Computed values

HfPtSi2 [Pmc21] by TPSS → N(E) within ~0.2 eV of EF 0.480 states/eV per atom
rhombohedral LiHF2 (lithium hydrogen difluoride) [#166] by HSE06@PBE → calculated minimum direct band gap 10.28 eV
1T-titanium(IV) selenide, -1% biaxial strain in the (0001) plane by rev-vdW-DF2 (remark: doubtful: the average over energy may be far from the value at the Fermi level itself, and can even change the other way) → N(E) within ~0.2 eV of EF 0.340 states/eV per atom
monoclinic Hf3Ta5Si8 [#6] by PBE → calculated energy band gap 0.0 eV